Calculated properties

1. Hf3TiSe8 in C2/m, sheet, 1 layer: PBE+D3(BJ) (remark: doubtful: the cell's symmetry or starting geometry may have kept it from a lower structure) E_vac − E_CBM 5.25 eV
2. Na₃Cl₂Br in C2/m: PET-MAD-S 1.6 (machine-learned potential) volume 23.4 A^3/atom
3. HgSnN₂(112̄0) slab in P3m1, 3.5 Å slab: LDA (remark: doubtful: it includes the strain energy of another functional's geometry) γ_surf 0.76 J/m^2
4. ScAgO₂ in P6₃/mmc, neutral O monovacancy, relative to the pure elements, supercell of 32 atoms: PBE formation energy 4.45 eV
5. Al2PAs in R3m, (11-20) surface, 3.9 Å film: r2SCAN (remark: doubtful: it includes the strain energy of another functional's geometry) γ_surf 0.75 J/m^2
6. Ge(111) slab, hydrogen-terminated film, 19.5 Å thick: LDA ionisation energy 4.44 eV
7. ordered Ga₀.₃₇₅Al₀.₆₂₅As in P3m1: PBEsol calculated maximum bandgap in the neighbourhood of the Fermi energy 0.871 eV, calculated occupied-unoccupied gap 0.871 eV
8. ordered Sn₀.₅Ge₀.₅(0001) slab in R3̄m, hydrogen-terminated film, 14.3 Å thick: PBE density of states within about 0.2 eV of the Fermi energy 0.031 states/eV per atom, surface formation energy with respect to the bulk and H₂ molecules 0.412 J/m^2
9. B2 CoFe(110) slab, 12.1 Å slab: PBE (remark: doubtful) density of states within about 0.2 eV of the Fermi energy 0.605 states/eV per atom
10. InGa2AsP2 in Cc: WC calculated bandgap 0.79 eV
11. ordered Ge₀.₂₅Si₀.₇₅O₂ in C2, neutral Si monovacancy (site 1 of 2), simulation box of 24 atoms: RPBE net magnetic moment of the simulation cell (spin only) 4 μ_B, maximum atom-resolved spin moment 0.766 μ_B
12. Mn in Fm-3m, (110) surface, 16.1 Å film: PBEsol (remark: doubtful: it includes the strain energy of another functional's geometry) γ_surf 3.43 J/m^2
13. NbMoS4 in Cm, Te substituting for S (site 3 of 4), 1 in 24: r2SCAN+D3(BJ) density of states within about 0.4 eV of the Fermi energy 0.476 states/eV per atom
14. ordered Cd₀.₅Zn₀.₅Se in P3m1, As substitutional on Se (next to 3 Cd and 1 Zn), sublattice concentration 1/18: WC (remark: doubtful: the moment doesn't fit the electron count, so bands are partly filled on this k-mesh) net magnetic moment of the simulation cell (spin only) 0.504 μ_B, maximum atom-resolved spin moment 0.198 μ_B
15. NaBeAs in P63/mmc, B substituting for Be, 1 in 8: MS2 (remark: doubtful: it includes the strain energy of another functional's geometry) ΔE_sub 2.11 eV
16. α-cristobalite GeO₂(001) slab, 5.5 Å slab: PBEsol (remark: doubtful: it includes the strain energy of another functional's geometry) γ_surf 1.55 J/m^2
17. Ta2Nb2CN3 in C2/m, (010) surface, 7.5 Å film: r2SCAN workfunction 4.19 eV
18. Nb₂O₅(010) slab in Pmmn, 12.9 Å slab: HSE06@PBE ionisation energy 6.96 eV; vs experiment: Nb2O5 (phase not stated): ionisation energy 7.79 eV
19. orthorhombic MgSiN₂(100) slab in Pna2₁, 13.2 Å slab: PBE+D3 ionisation energy 4.59 eV
20. SnO₂ in P4₂/nmc: r2SCAN calculated bandgap 1.70 eV; vs experiment: SnO2 (P42/mnm): band gap 3.5 eV (approximate)
21. CoNiGeSi₃, (112̄0)-oriented slab, thickness ~8 Å, Pd replacing the outermost Co atoms: r2SCAN density of states within about 0.2 eV of the Fermi energy 0.182 states/eV per atom
22. BiSb₃Te₆ in Pm, two-dimensional crystal, 1 ML: PBE+D3(BJ) mean nearest-neighbour distance 3.020 Å, thickness between the outermost atoms 7.474 Å, a-axis length 4.262 Å, b-axis length 7.401 Å
23. In4Al4S3Se5 in Pm: PBE+D3(BJ) density ρ 4.256 g cm⁻³, mean nearest-neighbour distance 2.460 Å, a-axis length 6.605 Å, b-axis length 3.808 Å, unit cell dimension c 16.42 Å, conventional-cell β 90.31 deg
24. ordered CoGe₀.₂₅Si₀.₇₅ in R3, Cu substitutional on Ge, sublattice concentration 1/4: PBE a-axis length 6.302 Å, unit cell dimension c 7.847 Å, average nearest-neighbor distance at the 13-coordinate dopant site 2.572 Å, relative change in mean atomic volume -0.104 %
25. Sn2Pb2P2BrCl in P2/m: PET-OMAD-S (machine-learned potential) volume 26.8 A^3/atom
26. layered hexagonal AlN(0001) slab, 14.6 Å slab: PBE E_vac − E_CBM 2.01 eV; vs experiment: AlN (P63mc): electron affinity 1.9 eV
27. Cs₃Rb₃Cl₃I₂Br in Cmm2: PBE electron band mass 0.32 m0
28. Bi₂SSe₂ in R3̄m, two-dimensional crystal, 2-layer-thick film: PBE+D3(BJ) ionisation energy 5.58 eV
29. Si₅C₃(010) slab in Cm, 8.0 Å slab: PBEsol (remark: doubtful: the cells may differ in a second way, such as a distortion that only some of them made, so their differences needn't come from the stated change) slab thickness d between the centres of the outermost atoms 8.104 Å, smallest interatomic separation 1.317 Å
30. HfTa₂Nb₂C₅ in Cm: PBE density of states within about 0.2 eV of the Fermi energy 0.304 states/eV per atom
31. CaSnO3 in Pnma, (001) surface, 8.4 Å film: PET-OMat-S+D3(BJ) (machine-learned potential) γ_surf 1.46 J/m^2
32. V₃B₄(100) slab in Immm, 7.4 Å slab: r2SCAN (remark: doubtful: it includes the strain energy of another functional's geometry) γ_surf 3.92 J/m^2